Relaxed structures from a DFT study of an adlayer of Al(CH3) on Al-terminated NiAl(100)

They can include metastable forms and reference structures, such as a clean host or a free molecule. Learned potentials proposed many of the starting structures, and made any amorphous part.

A slab (Al54C6H18Ni36), relaxed in rev-vdW-DF2 with the first 48 atoms held:
114
Lattice="10.3862 0 0 -3.9947 9.5872 0 0 0 27.5" pbc="T T F"
Al 1.997 0.4 6
Al 5.992 1.198 6
Al -0.399 1.997 6
Al 3.595 2.796 6
Al 7.59 3.595 6
Al 1.198 4.394 6
Al 5.193 5.193 6
Al -1.198 5.992 6
Al 2.796 6.791 6
Al 6.791 7.59 6
Al 0.399 8.389 6
Al 4.394 9.188 6
Ni 0 0 7.44
Ni 3.995 0.799 7.44
Ni 7.989 1.598 7.44
Ni 1.598 2.397 7.44
Ni 5.593 3.196 7.44
Ni -0.799 3.995 7.44
Ni 3.196 4.794 7.44
Ni 7.19 5.593 7.44
Ni 0.799 6.392 7.44
Ni 4.794 7.19 7.44
Ni -1.598 7.989 7.44
Ni 2.397 8.788 7.44
Al 1.997 0.4 8.881
Al 5.992 1.198 8.881
Al -0.399 1.997 8.881
Al 3.595 2.796 8.881
Al 7.59 3.595 8.881
Al 1.198 4.394 8.881
Al 5.193 5.193 8.881
Al -1.198 5.992 8.881
Al 2.796 6.791 8.881
Al 6.791 7.59 8.881
Al 0.399 8.389 8.881
Al 4.394 9.188 8.881
Ni 0 0 10.321
Ni 3.995 0.799 10.321
Ni 7.989 1.598 10.321
Ni 1.598 2.397 10.321
Ni 5.593 3.196 10.321
Ni -0.799 3.995 10.321
Ni 3.196 4.794 10.321
Ni 7.19 5.593 10.321
Ni 0.799 6.392 10.321
Ni 4.794 7.19 10.321
Ni -1.598 7.989 10.321
Ni 2.397 8.788 10.321
Al 2.002 0.396 11.742
Al -0.404 2.001 11.742
Al 7.595 3.592 11.742
Al 5.189 5.196 11.742
Al 2.801 6.788 11.742
Al 0.395 8.392 11.742
Al 5.992 1.198 11.754
Al 3.595 2.796 11.754
Al 1.199 4.394 11.754
Al -1.199 5.992 11.754
Al 6.791 7.59 11.754
Al 4.394 9.188 11.754
Ni 0.012 0.019 13.135
Ni 1.586 2.378 13.135
Ni 5.605 3.214 13.135
Ni 7.178 5.574 13.136
Ni 0.811 6.41 13.135
Ni 2.384 8.77 13.135
Ni 3.995 0.799 13.179
Ni 7.989 1.598 13.179
Ni -0.799 3.995 13.179
Ni 3.196 4.793 13.179
Ni 4.794 7.191 13.179
Ni -1.598 7.989 13.18
Al 2.029 0.378 14.659
Al 5.992 1.199 14.659
Al -0.431 2.018 14.659
Al 3.595 2.796 14.659
Al 7.622 3.574 14.659
Al 1.199 4.394 14.659
Al 5.161 5.214 14.659
Al -1.198 5.992 14.659
Al 2.828 6.77 14.659
Al 6.791 7.59 14.659
Al 0.368 8.41 14.659
Al 4.394 9.188 14.659
Al 1.601 2.401 16.485
Al 5.589 3.191 16.486
Al 7.194 5.597 16.485
Al 0.796 6.387 16.486
Al 2.4 8.793 16.486
Al 6.388 9.583 16.486
C 1.755 2.632 18.445
C 5.425 2.949 18.444
C 7.346 5.829 18.445
C 0.634 6.146 18.444
C 2.556 9.026 18.445
C 6.224 9.342 18.444
H 7.154 0.332 18.663
H 4.819 2.055 18.654
H 2.355 3.527 18.666
H 0.028 5.253 18.656
H -2.435 6.721 18.665
H 5.62 8.447 18.655
H 9.728 0.621 18.912
H 2.244 1.763 18.909
H 0.764 2.756 18.908
H 6.412 2.814 18.912
H 4.937 3.816 18.913
H 7.831 4.957 18.91
H 1.622 6.011 18.91
H 6.356 5.959 18.906
H 0.148 7.014 18.913
H 3.043 8.156 18.91
H -3.175 9.21 18.913
H 1.566 9.155 18.908

A slab (Al54C6H18Ni36), relaxed in rev-vdW-DF2 with the first 48 atoms held:
114
Lattice="10.3862 0 0 -3.9947 9.5872 0 0 0 27.5" pbc="T T F"
Al 1.997 0.4 6
Al 5.992 1.198 6
Al -0.399 1.997 6
Al 3.595 2.796 6
Al 7.59 3.595 6
Al 1.198 4.394 6
Al 5.193 5.193 6
Al -1.198 5.992 6
Al 2.796 6.791 6
Al 6.791 7.59 6
Al 0.399 8.389 6
Al 4.394 9.188 6
Ni 0 0 7.44
Ni 3.995 0.799 7.44
Ni 7.989 1.598 7.44
Ni 1.598 2.397 7.44
Ni 5.593 3.196 7.44
Ni -0.799 3.995 7.44
Ni 3.196 4.794 7.44
Ni 7.19 5.593 7.44
Ni 0.799 6.392 7.44
Ni 4.794 7.19 7.44
Ni -1.598 7.989 7.44
Ni 2.397 8.788 7.44
Al 1.997 0.4 8.881
Al 5.992 1.198 8.881
Al -0.399 1.997 8.881
Al 3.595 2.796 8.881
Al 7.59 3.595 8.881
Al 1.198 4.394 8.881
Al 5.193 5.193 8.881
Al -1.198 5.992 8.881
Al 2.796 6.791 8.881
Al 6.791 7.59 8.881
Al 0.399 8.389 8.881
Al 4.394 9.188 8.881
Ni 0 0 10.321
Ni 3.995 0.799 10.321
Ni 7.989 1.598 10.321
Ni 1.598 2.397 10.321
Ni 5.593 3.196 10.321
Ni -0.799 3.995 10.321
Ni 3.196 4.794 10.321
Ni 7.19 5.593 10.321
Ni 0.799 6.392 10.321
Ni 4.794 7.19 10.321
Ni -1.598 7.989 10.321
Ni 2.397 8.788 10.321
Al 5.987 1.19 11.749
Al 0.405 8.397 11.749
Al 1.994 0.389 11.754
Al -0.407 1.991 11.755
Al 3.603 2.803 11.754
Al 7.597 3.605 11.751
Al 1.201 4.404 11.755
Al 5.19 5.183 11.755
Al -1.205 5.982 11.751
Al 2.788 6.784 11.754
Al 6.799 7.596 11.755
Al 4.398 9.198 11.754
Ni 7.952 1.625 13.142
Ni 1.597 2.397 13.116
Ni 5.631 3.172 13.142
Ni 0.76 6.416 13.143
Ni 4.794 7.19 13.116
Ni -1.561 7.963 13.143
Ni 0 0 13.172
Ni 3.965 0.819 13.175
Ni -0.767 3.974 13.182
Ni 3.196 4.794 13.172
Ni 7.159 5.614 13.182
Ni 2.426 8.768 13.175
Al 1.994 0.394 14.669
Al 5.967 1.16 14.654
Al -0.4 1.992 14.678
Al 3.599 2.802 14.668
Al 7.614 3.632 14.66
Al 1.204 4.398 14.677
Al 5.188 5.19 14.678
Al -1.223 5.955 14.66
Al 2.793 6.786 14.668
Al 6.792 7.596 14.677
Al 0.425 8.427 14.654
Al 4.398 9.193 14.668
Al 7.986 1.591 16.486
Al 1.61 2.39 16.486
Al 5.587 3.19 16.486
Al 0.804 6.397 16.486
Al 4.783 7.199 16.486
Al -1.595 7.996 16.486
C 8.224 1.4 18.443
C 5.32 3.336 18.443
C 1.072 6.249 18.443
C -1.834 8.187 18.443
C 1.664 2.358 18.461
C 4.732 7.236 18.461
H 9.084 0.742 18.644
H 4.382 3.875 18.644
H 2.015 5.719 18.643
H -2.688 8.852 18.643
H 2.512 1.749 18.807
H 3.848 7.792 18.807
H 7.335 0.951 18.91
H 0.738 1.929 18.872
H 5.25 2.342 18.91
H 8.41 2.374 18.92
H 1.78 3.374 18.865
H 6.147 3.884 18.919
H 0.25 5.691 18.917
H 4.682 6.216 18.871
H -2.031 7.213 18.917
H 1.131 7.242 18.913
H 5.629 7.725 18.866
H -0.941 8.625 18.913

A slab (Al54C6H18Ni36), relaxed in rev-vdW-DF2 with the first 48 atoms held:
114
Lattice="10.3862 0 0 -3.9947 9.5872 0 0 0 27.5" pbc="T T F"
Al 1.997 0.4 6
Al 5.992 1.198 6
Al -0.399 1.997 6
Al 3.595 2.796 6
Al 7.59 3.595 6
Al 1.198 4.394 6
Al 5.193 5.193 6
Al -1.198 5.992 6
Al 2.796 6.791 6
Al 6.791 7.59 6
Al 0.399 8.389 6
Al 4.394 9.188 6
Ni 0 0 7.44
Ni 3.995 0.799 7.44
Ni 7.989 1.598 7.44
Ni 1.598 2.397 7.44
Ni 5.593 3.196 7.44
Ni -0.799 3.995 7.44
Ni 3.196 4.794 7.44
Ni 7.19 5.593 7.44
Ni 0.799 6.392 7.44
Ni 4.794 7.19 7.44
Ni -1.598 7.989 7.44
Ni 2.397 8.788 7.44
Al 1.997 0.4 8.881
Al 5.992 1.198 8.881
Al -0.399 1.997 8.881
Al 3.595 2.796 8.881
Al 7.59 3.595 8.881
Al 1.198 4.394 8.881
Al 5.193 5.193 8.881
Al -1.198 5.992 8.881
Al 2.796 6.791 8.881
Al 6.791 7.59 8.881
Al 0.399 8.389 8.881
Al 4.394 9.188 8.881
Ni 0 0 10.321
Ni 3.995 0.799 10.321
Ni 7.989 1.598 10.321
Ni 1.598 2.397 10.321
Ni 5.593 3.196 10.321
Ni -0.799 3.995 10.321
Ni 3.196 4.794 10.321
Ni 7.19 5.593 10.321
Ni 0.799 6.392 10.321
Ni 4.794 7.19 10.321
Ni -1.598 7.989 10.321
Ni 2.397 8.788 10.321
Al 5.977 1.195 11.734
Al 7.606 3.618 11.737
Al -1.214 5.968 11.738
Al 2.798 6.787 11.746
Al 0.396 8.403 11.734
Al 4.398 9.187 11.747
Al 1.997 0.41 11.778
Al -0.378 2.002 11.765
Al 3.585 2.792 11.778
Al 1.202 4.372 11.765
Al 5.187 5.188 11.751
Al 6.793 7.597 11.751
Ni 7.965 1.616 13.085
Ni 5.659 3.193 13.118
Ni 0.772 6.407 13.085
Ni -1.57 7.929 13.119
Ni 10.37 0.018 13.179
Ni 4.004 0.792 13.2
Ni -0.782 3.982 13.181
Ni 3.173 4.802 13.178
Ni 7.144 5.623 13.215
Ni 4.8 7.186 13.154
Ni 2.404 8.783 13.163
Ni 1.585 2.404 13.382
Al 2.012 0.361 14.634
Al 6.008 1.168 14.637
Al 3.636 2.797 14.633
Al 0.432 8.385 14.638
Al -0.454 1.991 14.68
Al 7.623 3.59 14.654
Al 1.183 4.445 14.679
Al 5.123 5.154 14.669
Al -1.182 5.962 14.654
Al 2.771 6.793 14.65
Al 6.799 7.668 14.669
Al 4.382 9.209 14.65
Al 8.022 1.525 16.519
Al 5.515 3.064 16.508
Al 7.122 5.636 16.484
Al 0.877 6.387 16.518
Al 4.69 7.258 16.483
Al -1.509 8.11 16.509
C 4.955 2.929 18.406
C 7.46 5.404 18.43
C -1.607 8.666 18.409
H 2.971 0.01 18.503
C 8.229 1.426 18.486
H 4.316 2.035 18.488
C 1.042 6.223 18.485
C 4.56 7.336 18.458
H 8.377 4.806 18.555
H 9.172 0.905 18.715
H 4.344 3.804 18.682
H 1.889 5.556 18.713
H 3.67 7.917 18.74
H -2.65 8.896 18.68
H 8.274 2.429 18.935
H 6.634 4.879 18.925
H 0.134 5.786 18.925
H 4.468 6.329 18.892
H 7.601 6.368 18.935
H 5.444 7.821 18.9
H 7.405 0.871 18.959
H 1.228 7.195 18.967
H 5.78 2.831 19.123
H -1.207 7.935 19.124

A slab (Al54C6H18Ni36), relaxed in rev-vdW-DF2 with the first 48 atoms held:
114
Lattice="10.3862 0 0 -3.9947 9.5872 0 0 0 27.5" pbc="T T F"
Al 1.997 0.4 6
Al 5.992 1.198 6
Al -0.399 1.997 6
Al 3.595 2.796 6
Al 7.59 3.595 6
Al 1.198 4.394 6
Al 5.193 5.193 6
Al -1.198 5.992 6
Al 2.796 6.791 6
Al 6.791 7.59 6
Al 0.399 8.389 6
Al 4.394 9.188 6
Ni 0 0 7.44
Ni 3.995 0.799 7.44
Ni 7.989 1.598 7.44
Ni 1.598 2.397 7.44
Ni 5.593 3.196 7.44
Ni -0.799 3.995 7.44
Ni 3.196 4.794 7.44
Ni 7.19 5.593 7.44
Ni 0.799 6.392 7.44
Ni 4.794 7.19 7.44
Ni -1.598 7.989 7.44
Ni 2.397 8.788 7.44
Al 1.997 0.4 8.881
Al 5.992 1.198 8.881
Al -0.399 1.997 8.881
Al 3.595 2.796 8.881
Al 7.59 3.595 8.881
Al 1.198 4.394 8.881
Al 5.193 5.193 8.881
Al -1.198 5.992 8.881
Al 2.796 6.791 8.881
Al 6.791 7.59 8.881
Al 0.399 8.389 8.881
Al 4.394 9.188 8.881
Ni 0 0 10.321
Ni 3.995 0.799 10.321
Ni 7.989 1.598 10.321
Ni 1.598 2.397 10.321
Ni 5.593 3.196 10.321
Ni -0.799 3.995 10.321
Ni 3.196 4.794 10.321
Ni 7.19 5.593 10.321
Ni 0.799 6.392 10.321
Ni 4.794 7.19 10.321
Ni -1.598 7.989 10.321
Ni 2.397 8.788 10.321
Al -0.406 1.999 11.745
Al 1.198 4.394 11.726
Al 2.802 6.79 11.744
Al 4.394 9.188 11.749
Al 2.003 0.394 11.759
Al 5.984 1.186 11.755
Al 3.618 2.786 11.765
Al 7.594 3.611 11.751
Al 5.189 5.177 11.751
Al -1.221 6.002 11.765
Al 6.799 7.602 11.755
Al 0.394 8.394 11.759
Ni 7.971 1.615 13.135
Ni 1.602 2.414 13.089
Ni 0.794 6.375 13.089
Ni 4.812 7.174 13.135
Ni -0.008 0.032 13.171
Ni 3.975 0.784 13.232
Ni 5.649 3.161 13.184
Ni -0.768 4.002 13.153
Ni 3.164 4.786 13.153
Ni 7.134 5.627 13.184
Ni -1.578 8.004 13.232
Ni 2.405 8.757 13.17
Al 7.664 3.619 14.646
Al 5.118 5.17 14.646
Al 4.394 9.188 14.641
Al 1.984 0.428 14.686
Al 5.985 1.13 14.665
Al -0.387 2.016 14.671
Al 3.571 2.795 14.668
Al 1.198 4.394 14.69
Al -1.175 5.993 14.669
Al 2.784 6.773 14.67
Al 6.798 7.658 14.665
Al 0.413 8.36 14.686
Al 8.015 1.524 16.48
Al 1.591 2.385 16.507
Al 5.595 3.132 16.474
Al 7.188 5.657 16.474
Al 0.806 6.403 16.507
Al 4.767 7.265 16.48
C 8.249 1.43 18.445
C 5.173 3.11 18.411
C 7.607 5.677 18.411
C 4.532 7.358 18.444
C 1.513 2.491 18.479
C 0.884 6.298 18.479
H 4.466 3.92 18.646
H 8.313 4.866 18.647
H 9.142 0.831 18.678
H 4.69 2.151 18.659
H -2.295 6.635 18.661
H 3.639 7.957 18.676
H 0.487 2.707 18.81
H 1.908 6.071 18.809
H 7.378 0.957 18.924
H 1.827 1.538 18.934
H 8.381 2.431 18.882
H 2.171 3.286 18.858
H 0.218 5.509 18.858
H 4.398 6.356 18.881
H 0.581 7.254 18.934
H 5.402 7.829 18.925
H 6.063 3.226 19.043
H 6.716 5.561 19.042

A slab (Al55C7H21Ni36), relaxed in rev-vdW-DF2 with the first 48 atoms held:
119
Lattice="10.3862 0 0 -3.9947 9.5872 0 0 0 27.5" pbc="T T F"
Al 1.997 0.4 6
Al 5.992 1.198 6
Al -0.399 1.997 6
Al 3.595 2.796 6
Al 7.59 3.595 6
Al 1.198 4.394 6
Al 5.193 5.193 6
Al -1.198 5.992 6
Al 2.796 6.791 6
Al 6.791 7.59 6
Al 0.399 8.389 6
Al 4.394 9.188 6
Ni 0 0 7.44
Ni 3.995 0.799 7.44
Ni 7.989 1.598 7.44
Ni 1.598 2.397 7.44
Ni 5.593 3.196 7.44
Ni -0.799 3.995 7.44
Ni 3.196 4.794 7.44
Ni 7.19 5.593 7.44
Ni 0.799 6.392 7.44
Ni 4.794 7.19 7.44
Ni -1.598 7.989 7.44
Ni 2.397 8.788 7.44
Al 1.997 0.4 8.881
Al 5.992 1.198 8.881
Al -0.399 1.997 8.881
Al 3.595 2.796 8.881
Al 7.59 3.595 8.881
Al 1.198 4.394 8.881
Al 5.193 5.193 8.881
Al -1.198 5.992 8.881
Al 2.796 6.791 8.881
Al 6.791 7.59 8.881
Al 0.399 8.389 8.881
Al 4.394 9.188 8.881
Ni 0 0 10.321
Ni 3.995 0.799 10.321
Ni 7.989 1.598 10.321
Ni 1.598 2.397 10.321
Ni 5.593 3.196 10.321
Ni -0.799 3.995 10.321
Ni 3.196 4.794 10.321
Ni 7.19 5.593 10.321
Ni 0.799 6.392 10.321
Ni 4.794 7.19 10.321
Ni -1.598 7.989 10.321
Ni 2.397 8.788 10.321
Al 5.986 1.195 11.743
Al -0.406 1.995 11.736
Al 7.591 3.616 11.748
Al 1.198 4.401 11.736
Al 5.189 5.182 11.746
Al -1.217 5.984 11.748
Al 2.795 6.784 11.741
Al 6.8 7.598 11.746
Al 0.401 8.396 11.743
Al 4.4 9.192 11.741
Al 2.002 0.384 11.751
Al 3.612 2.798 11.751
Ni 7.968 1.622 13.129
Ni 1.599 2.397 13.098
Ni 0.769 6.402 13.129
Ni 4.805 7.183 13.132
Ni 0 0.024 13.165
Ni 3.976 0.812 13.185
Ni 5.641 3.179 13.175
Ni -0.769 3.975 13.156
Ni 3.175 4.786 13.165
Ni 7.128 5.635 13.209
Ni -1.564 7.952 13.175
Ni 2.428 8.768 13.161
Al 5.991 1.144 14.642
Al 2.795 6.784 14.644
Al 0.45 8.412 14.641
Al 4.401 9.193 14.644
Al 1.993 0.43 14.666
Al -0.4 2.004 14.667
Al 3.567 2.789 14.665
Al 7.642 3.603 14.652
Al 1.192 4.394 14.667
Al 5.12 5.165 14.669
Al -1.185 5.942 14.652
Al 6.789 7.669 14.669
Al 8.018 1.517 16.489
Al 1.558 2.425 16.493
Al 5.545 3.055 16.484
Al 7.146 5.623 16.49
Al 0.886 6.399 16.489
Al 4.702 7.254 16.489
Al -1.485 8.089 16.484
C 5.067 2.908 18.404
C 7.491 5.398 18.435
C -1.531 8.589 18.403
C 8.251 1.385 18.451
H 4.457 1.998 18.524
C 1.349 2.573 18.454
C 1.105 6.245 18.451
C 4.6 7.33 18.467
H -0.92 9.499 18.522
H -1.98 4.796 18.557
H 9.169 0.817 18.667
H 0.448 3.168 18.667
H 4.458 3.771 18.718
H 1.986 5.621 18.666
H -2.56 8.826 18.717
H 3.721 7.919 18.766
H 7.402 0.859 18.912
H 1.23 1.587 18.926
H 8.342 2.376 18.919
H 2.21 3.075 18.917
H 6.666 4.88 18.939
H 0.229 5.778 18.925
H 4.507 6.323 18.901
H 7.64 6.362 18.937
H 1.262 7.234 18.906
H 5.496 7.805 18.893
H 5.936 2.829 19.069
H -1.128 7.816 19.069

A slab (Al55C7H21Ni36), relaxed in rev-vdW-DF2 with the first 48 atoms held:
119
Lattice="10.3862 0 0 -3.9947 9.5872 0 0 0 27.5" pbc="T T F"
Al 1.997 0.4 6
Al 5.992 1.198 6
Al -0.399 1.997 6
Al 3.595 2.796 6
Al 7.59 3.595 6
Al 1.198 4.394 6
Al 5.193 5.193 6
Al -1.198 5.992 6
Al 2.796 6.791 6
Al 6.791 7.59 6
Al 0.399 8.389 6
Al 4.394 9.188 6
Ni 0 0 7.44
Ni 3.995 0.799 7.44
Ni 7.989 1.598 7.44
Ni 1.598 2.397 7.44
Ni 5.593 3.196 7.44
Ni -0.799 3.995 7.44
Ni 3.196 4.794 7.44
Ni 7.19 5.593 7.44
Ni 0.799 6.392 7.44
Ni 4.794 7.19 7.44
Ni -1.598 7.989 7.44
Ni 2.397 8.788 7.44
Al 1.997 0.4 8.881
Al 5.992 1.198 8.881
Al -0.399 1.997 8.881
Al 3.595 2.796 8.881
Al 7.59 3.595 8.881
Al 1.198 4.394 8.881
Al 5.193 5.193 8.881
Al -1.198 5.992 8.881
Al 2.796 6.791 8.881
Al 6.791 7.59 8.881
Al 0.399 8.389 8.881
Al 4.394 9.188 8.881
Ni 0 0 10.321
Ni 3.995 0.799 10.321
Ni 7.989 1.598 10.321
Ni 1.598 2.397 10.321
Ni 5.593 3.196 10.321
Ni -0.799 3.995 10.321
Ni 3.196 4.794 10.321
Ni 7.19 5.593 10.321
Ni 0.799 6.392 10.321
Ni 4.794 7.19 10.321
Ni -1.598 7.989 10.321
Ni 2.397 8.788 10.321
Al 1.979 0.391 11.748
Al 5.991 1.192 11.741
Al -0.391 2.005 11.746
Al 3.596 2.803 11.743
Al 7.596 3.599 11.741
Al 5.187 5.19 11.743
Al -1.205 5.99 11.736
Al 6.792 7.611 11.748
Al 0.399 8.395 11.736
Al 4.39 9.177 11.746
Al 1.203 4.378 11.751
Al 2.813 6.793 11.751
Ni 3.964 0.809 13.129
Ni 8.001 1.59 13.132
Ni 7.169 5.617 13.129
Ni 0.799 6.391 13.098
Ni 10.324 0.041 13.209
Ni 1.632 2.359 13.175
Ni 5.624 3.175 13.161
Ni -0.799 4.018 13.165
Ni 3.177 4.806 13.185
Ni 4.842 7.174 13.175
Ni -1.568 7.97 13.156
Ni 2.376 8.78 13.165
Al 5.99 1.191 14.644
Al 3.645 2.819 14.641
Al 7.597 3.6 14.644
Al 5.191 5.138 14.641
Al 2.011 0.349 14.652
Al -0.402 2.075 14.669
Al 1.194 4.424 14.666
Al -1.2 5.999 14.668
Al 2.767 6.784 14.665
Al 6.843 7.597 14.652
Al 0.393 8.389 14.667
Al 4.321 9.159 14.669
Al 10.341 0.029 16.491
Al 4.082 0.806 16.489
Al 7.897 1.66 16.489
Al 1.709 2.494 16.484
Al 7.217 5.511 16.489
Al 0.759 6.42 16.493
Al 4.743 7.047 16.484
C 1.66 2.987 18.404
C 4.257 6.896 18.402
C -3.696 9.388 18.436
C 4.303 0.654 18.451
C 7.796 1.736 18.467
H 2.283 3.888 18.531
C 7.449 5.38 18.451
H 3.633 5.995 18.513
C 0.549 6.569 18.454
H -2.752 8.832 18.557
H 5.192 0.041 18.666
H 0.633 3.236 18.713
H 8.373 4.823 18.669
H -0.371 7.135 18.666
H 3.66 7.766 18.72
H 6.905 2.307 18.766
H 3.433 0.177 18.926
H 7.726 0.729 18.904
H 0.396 0.766 18.949
H 4.448 1.645 18.907
H 8.682 2.233 18.891
H 6.605 4.844 18.911
H 0.464 5.583 18.931
H 7.527 6.373 18.92
H 1.394 7.102 18.911
H 5.89 8.823 18.928
H 2.048 2.204 19.069
H 5.122 6.799 19.07

A slab (Al55C7H21Ni36), relaxed in rev-vdW-DF2 with the first 48 atoms held:
119
Lattice="10.3862 0 0 -3.9947 9.5872 0 0 0 27.5" pbc="T T F"
Al 1.997 0.4 6
Al 5.992 1.198 6
Al -0.399 1.997 6
Al 3.595 2.796 6
Al 7.59 3.595 6
Al 1.198 4.394 6
Al 5.193 5.193 6
Al -1.198 5.992 6
Al 2.796 6.791 6
Al 6.791 7.59 6
Al 0.399 8.389 6
Al 4.394 9.188 6
Ni 0 0 7.44
Ni 3.995 0.799 7.44
Ni 7.989 1.598 7.44
Ni 1.598 2.397 7.44
Ni 5.593 3.196 7.44
Ni -0.799 3.995 7.44
Ni 3.196 4.794 7.44
Ni 7.19 5.593 7.44
Ni 0.799 6.392 7.44
Ni 4.794 7.19 7.44
Ni -1.598 7.989 7.44
Ni 2.397 8.788 7.44
Al 1.997 0.4 8.881
Al 5.992 1.198 8.881
Al -0.399 1.997 8.881
Al 3.595 2.796 8.881
Al 7.59 3.595 8.881
Al 1.198 4.394 8.881
Al 5.193 5.193 8.881
Al -1.198 5.992 8.881
Al 2.796 6.791 8.881
Al 6.791 7.59 8.881
Al 0.399 8.389 8.881
Al 4.394 9.188 8.881
Ni 0 0 10.321
Ni 3.995 0.799 10.321
Ni 7.989 1.598 10.321
Ni 1.598 2.397 10.321
Ni 5.593 3.196 10.321
Ni -0.799 3.995 10.321
Ni 3.196 4.794 10.321
Ni 7.19 5.593 10.321
Ni 0.799 6.392 10.321
Ni 4.794 7.19 10.321
Ni -1.598 7.989 10.321
Ni 2.397 8.788 10.321
Al 2.004 0.385 11.74
Al 6.002 1.203 11.74
Al -0.402 1.989 11.738
Al 3.596 2.807 11.74
Al 7.596 3.594 11.741
Al 1.196 4.407 11.749
Al 5.19 5.199 11.741
Al -1.201 5.991 11.749
Al 2.789 6.785 11.737
Al 6.791 7.587 11.749
Al 0.384 8.389 11.74
Al 4.407 9.191 11.749
Ni 4.012 0.824 13.138
Ni 1.587 2.392 13.113
Ni 5.606 3.215 13.127
Ni 2.397 8.776 13.112
Ni 7.995 1.603 13.18
Ni -0.793 3.979 13.177
Ni 3.197 4.8 13.179
Ni 7.178 5.574 13.153
Ni 0.782 6.423 13.166
Ni 4.776 7.19 13.175
Ni -1.619 7.956 13.211
Ni -3.959 9.584 13.165
Al 2.053 0.429 14.627
Al 5.992 1.197 14.646
Al -0.415 2.033 14.644
Al 3.595 2.796 14.645
Al 1.21 4.387 14.635
Al 2.836 6.79 14.643
Al 0.407 8.451 14.627
Al 4.383 9.195 14.634
Al 7.601 3.56 14.665
Al 5.155 5.19 14.663
Al -1.197 5.924 14.67
Al 6.727 7.566 14.668
Al 10.296 0.08 16.475
Al 1.597 2.466 16.485
Al 5.537 3.111 16.49
Al 7.136 5.521 16.516
Al 0.909 6.338 16.475
Al -1.58 8.016 16.458
Al 2.464 8.812 16.486
C 9.826 0.042 18.399
C 5.347 2.819 18.439
C 1.058 5.888 18.399
C -1.284 8.45 18.374
H -0.655 9.354 18.405
H 8.983 0.735 18.542
C 1.771 2.536 18.457
H 2.026 5.384 18.541
C 7.155 5.593 18.503
C 2.469 8.994 18.458
H 4.757 1.905 18.606
H 6.904 0.372 18.741
H 2.486 3.32 18.74
H 0.26 5.19 18.696
H 5.503 8.622 18.698
H 2.138 1.582 18.858
H 6.325 2.693 18.926
H 0.803 2.764 18.926
H 4.828 3.657 18.926
H 7.646 4.694 18.907
H 6.122 5.615 18.883
H 7.679 6.473 18.893
H -0.766 7.646 18.908
H 3.063 8.192 18.921
H -2.221 8.662 18.902
H 1.451 8.954 18.866
H 0.251 0.363 19.062
H 1.034 6.759 19.063

A slab (Al55C7H21Ni36), relaxed in rev-vdW-DF2 with the first 48 atoms held:
119
Lattice="10.3862 0 0 -3.9947 9.5872 0 0 0 27.5" pbc="T T F"
Al 1.997 0.4 6
Al 5.992 1.198 6
Al -0.399 1.997 6
Al 3.595 2.796 6
Al 7.59 3.595 6
Al 1.198 4.394 6
Al 5.193 5.193 6
Al -1.198 5.992 6
Al 2.796 6.791 6
Al 6.791 7.59 6
Al 0.399 8.389 6
Al 4.394 9.188 6
Ni 0 0 7.44
Ni 3.995 0.799 7.44
Ni 7.989 1.598 7.44
Ni 1.598 2.397 7.44
Ni 5.593 3.196 7.44
Ni -0.799 3.995 7.44
Ni 3.196 4.794 7.44
Ni 7.19 5.593 7.44
Ni 0.799 6.392 7.44
Ni 4.794 7.19 7.44
Ni -1.598 7.989 7.44
Ni 2.397 8.788 7.44
Al 1.997 0.4 8.881
Al 5.992 1.198 8.881
Al -0.399 1.997 8.881
Al 3.595 2.796 8.881
Al 7.59 3.595 8.881
Al 1.198 4.394 8.881
Al 5.193 5.193 8.881
Al -1.198 5.992 8.881
Al 2.796 6.791 8.881
Al 6.791 7.59 8.881
Al 0.399 8.389 8.881
Al 4.394 9.188 8.881
Ni 0 0 10.321
Ni 3.995 0.799 10.321
Ni 7.989 1.598 10.321
Ni 1.598 2.397 10.321
Ni 5.593 3.196 10.321
Ni -0.799 3.995 10.321
Ni 3.196 4.794 10.321
Ni 7.19 5.593 10.321
Ni 0.799 6.392 10.321
Ni 4.794 7.19 10.321
Ni -1.598 7.989 10.321
Ni 2.397 8.788 10.321
Al 2.008 0.418 11.744
Al 5.999 1.197 11.741
Al -0.387 2.014 11.744
Al 3.591 2.797 11.745
Al 7.594 3.588 11.74
Al 1.201 4.39 11.745
Al 5.191 5.196 11.743
Al -1.202 5.998 11.741
Al 2.8 6.79 11.743
Al 6.779 7.573 11.743
Al 0.392 8.39 11.74
Al 4.383 9.17 11.743
Ni 0.001 0.002 13.092
Ni 8.032 1.571 13.143
Ni 5.577 3.208 13.141
Ni 0.816 6.382 13.141
Ni -1.639 8.018 13.143
Ni 4.026 0.81 13.16
Ni 1.607 2.411 13.204
Ni -0.801 4.028 13.16
Ni 3.196 4.794 13.202
Ni 7.192 5.557 13.161
Ni 4.782 7.173 13.198
Ni 2.363 8.776 13.161
Al 6.047 1.216 14.627
Al 7.599 3.537 14.632
Al -1.203 6.05 14.628
Al 6.789 7.606 14.645
Al 0.342 8.375 14.632
Al 4.41 9.192 14.645
Al 1.978 0.393 14.657
Al -0.398 1.976 14.657
Al 3.585 2.806 14.659
Al 1.212 4.388 14.659
Al 5.18 5.202 14.66
Al 2.809 6.782 14.66
Al 3.914 0.779 16.482
Al 5.52 3.253 16.512
Al -0.786 3.913 16.482
Al 7.188 5.685 16.478
Al 0.88 6.346 16.512
Al 2.484 8.822 16.478
Al 6.38 9.57 16.486
C 3.486 0.571 18.406
C -0.815 3.438 18.406
C 7.253 6.172 18.399
C 2.906 9.069 18.399
H 7.505 0.396 18.503
C 5.546 3.181 18.498
C 0.803 6.342 18.497
H -2.523 7.082 18.503
C 6.32 9.481 18.46
H 8.741 2.735 18.581
H -0.839 9.122 18.581
H 2.656 1.249 18.658
H 0.13 2.931 18.659
H 6.239 6.4 18.76
H 3.508 8.221 18.76
H 5.737 8.604 18.77
H 9.839 0.787 18.885
H 6.029 2.26 18.855
H 4.511 3.194 18.874
H 6.076 4.035 18.931
H 1.211 5.391 18.874
H -0.232 6.437 18.856
H 1.39 7.158 18.932
H -3.06 9.39 18.886
H 7.681 5.39 19.039
H 2.02 9.162 19.039
H 4.322 0.789 19.079
H -0.934 4.294 19.079
